DFT results

DFT (r2SCAN) run on InGaZnO4 in a low-density amorphous state at 5.24 g/cm³, Ga atom (bonded to 4 O; 3.78 Å from the defect) at an O vacancy with one H 3.7 Å away (charge -1; as H on metal; the missing O was bonded to 1 In and 2 Zn; the metals nearest to the vacant site are In at 1.7 Å, Zn at 1.8 Å, Zn at 1.9 Å, Zn at 2.5 Å and Zn at 3.2 Å) (remark: not checked against measurements; a learned potential made the glass; metals trap two of the electrons, and in HSE06 such forms are almost never as stable as charge +1; without the cell's charged background, about 0.2 eV higher per unit of positive charge; with the core hole its sign may differ) finished: initial-state Ga 1s binding-energy shift (relative to its element's mean in the defect-free film) = -0.25 eV, initial-state Ga 1s binding-energy shift (relative to the same atom without the defect) = -0.04 eV
r2SCAN+rVV10 run on amorphous Si44O66 cell representing SiOₓ at x = 1.5, one HF molecule, at one cell's lowest site, centred 2.51 Å from the nearest atom of the undisturbed glass, closest contact H to O 1.59 Å (remark: not checked against measurements; the glass is a bond-switching model) finished: solution energy (from the free gas, negative if bound) = -0.59 eV, zero-point correction to the solution energy = 0.08 eV
r2SCAN+rVV10 run on a-MgAl2O4, one N2 molecule, at one cell's bottleneck, in a ring of 3 Al, 3 Mg and 6 O atoms, centred 1.55 Å from the nearest atom of the undisturbed glass, closest contact N to Mg 2.11 Å (remark: not checked against measurements; a learned potential made the glass; bonds of the glass change; a lower path may be missing) finished: barrier to permeation (highest point of the easiest path through the glass, relative to the free gas) = 3.74 eV, barrier to diffusion (highest point of the easiest path through the glass, relative to the lowest site) = 2.83 eV, zero-point correction to the barrier to permeation = 0.06 eV
ωB97M-V/C-PCM//B3LYP-D4 run on Ge-Ge bond cleavage by HF in the germanium cluster model Ge(OH)2F-GeH3 in water, 3 further explicit waters, etchant at 1 mol/L, associative path (remark: this method missed its lab check) finished: Gibbs energy of the reactant complex relative to the separated reactants (25 °C) = 20.4 kJ/mol, Gibbs energy of the first transition state relative to the separated reactants (Ge-F forms and 2 H transfers, 25 °C) = 48.0 kJ/mol, Gibbs energy of the first intermediate relative to the separated reactants (adduct, 25 °C) = 8.3 kJ/mol, Gibbs energy of the second transition state relative to the separated reactants (Ge-Ge breaks and H transfer, 25 °C) = 177.2 kJ/mol, Gibbs energy of the second intermediate relative to the separated reactants (with the bond broken and a new group on the center, 25 °C) = 172.7 kJ/mol, Gibbs energy of the product complex relative to the separated reactants (25 °C) = 29.8 kJ/mol
B3LYP-D4/C-PCM with no outer waters run on [Sb(C3H2O4)(OH)4]⁻(aq), octahedral, singlet, ligand bound by 2 carboxyl O; ligand, in any protonation state: malonate finished: bond length from Sb to the ligand's carboxyl O = 2.085 Å, shortest bond length from Sb to hydroxide = 1.983 Å, longest bond length from Sb to hydroxide = 1.995 Å
r2SCAN ΔSCF on r2SCAN+rVV10 geometries run on α-cristobalite SiO2(101) slab terminated by 2.4 Me3SiO and 2.4 OH groups per nm² of surface, C atom (in a molecule with no bond to the surface; bonded to 3 H and C; one of 3 alike) of intact adsorbed (3-aminopropyl)triethoxysilane, coverage 0.61 per nm² (remark: not checked against measurements; one of several forms of this termination) finished: core-level C 1s binding-energy shift (relative to C bonded to 3 H and C in gaseous APTES) = -0.28 eV, initial-state part of the C 1s shift (relative to C bonded to 3 H and C in gaseous APTES) = 0.28 eV, final-state (screening) part of the C 1s shift (relative to C bonded to 3 H and C in gaseous APTES) = -0.56 eV
ωB97M-V//r2SCAN+rVV10 run on fluorinated wz-ZnO(10-10), 11.9 F nm⁻², ligand transfer F* + HfCl4 → Cl* + HfFCl3, which hands Cl to a top Zn atom (originally bonded to 4 F and 1 O), 1.34 nm² cell (remark: r2SCAN+rVV10 missed its lab check on barriers; a higher saddle may lie on the way; a more strongly bound state lies off this path; the saddle may be that of another motion; the surface is metastable, as it has a lower form) finished: overall barrier (largest rise from any state to a later one, desorption included) = 1.61 eV
RPBE run on grain-boundary diffusion of Ga along the Σ11 (113)[1-10] symmetric tilt boundary of fcc Ir (remark: the same calculation in r2SCAN missed its lab check) finished: energy of the substitutional Ga above the most stable state of Ga there = 0.00 eV, energy of the pair of substitutional Ga and a vacancy on Ir sites above the most stable state of Ga there = 1.05 eV
r2SCAN molecular dynamics run on Mg1 O1 (Fm-3m), PKA on the Mg sublattice, bonded to 6 O, 184-atom cell at 0 K, kicked along [-1 -0.88 -0.23], 42° from pointing at a bonded neighbour, on a line that passes 0.6 Å from the Mg atom 2.9 Å ahead, one trajectory after a recoil of 74 eV finished: kinetic energy of the struck atom (at 3.25 fs) = 69.49 eV, kinetic energy of the struck atom (at 4.67 fs) = 64.65 eV, kinetic energy of the struck atom (at 7.12 fs) = 54.90 eV, kinetic energy of the struck atom (at 10.34 fs) = 29.33 eV, kinetic energy of the struck atom (at 15.16 fs) = 10.94 eV, kinetic energy of the struck atom (at 22.96 fs) = 1.47 eV
LAK ΔSCF on r2SCAN geometries run on amorphous oxide with a metal composition of In:Ga:Zn = 2:1:1, Ga atom (with a share of the trapped electrons; neighbours O at 1.99, 2.05, 2.06 and 2.18 Å; nearest metal Ga at 2.64 Å; 1.58 Å from the defect) at an O vacancy with one H 2.1 Å away (charge -1; as H on metal; the missing O was bonded to 2 Ga and 1 Zn; the metals nearest to the vacant site are Ga at 1.6 Å, Zn at 1.9 Å, Ga at 1.9 Å, Ga at 2.7 Å and Zn at 3.4 Å) (remark: not checked against measurements; a learned potential made the glass; it may ionize in a larger cell; metals trap two of the electrons, and in HSE06 such forms are almost never as stable as charge +1; without the cell's charged background, about 0.2 eV higher per unit of positive charge) finished: core-level Ga 2p binding-energy shift (relative to its element's mean in the defect-free film) = -0.22 eV
ωB97M-V/C-PCM//B3LYP-D4 run on wet-chemical oxidation of the Ge-H bond in Ge(GeH3)F2-H (cluster model for Ge) with aqueous PAA (peracetic acid), 3 further explicit waters, etchant at 1 mol/L, multistep oxidation (remark: this method missed its lab check; probably too high, as this functional overestimates saddles with a long O-O bond) finished: Gibbs energy of the second transition state relative to the separated reactants (H-O forms, Ge-H breaks, O-O breaks and H transfer, 25 °C) = 131.1 kJ/mol
r2SCAN+rVV10 + harmonic transition-state theory run on non-defective Al–O bond near the amorphous Al2O3/1L-MoS2 interface, 2.1 Å into the amorphous Al2O3 from interface 1, total charge 0, reaction: Al-O + H2 → Al-H + H-O (remark: one path at one site in one model; may include a change elsewhere in the stack; only H's modes are counted, with one too many at the saddle; no tunnelling; not checked against measurements) finished: kinetic isotope effect on the forward rate, hydrogen over deuterium (at 125 °C) = 1.0, kinetic isotope effect on the forward rate, hydrogen over deuterium (at 400 °C) = 1.2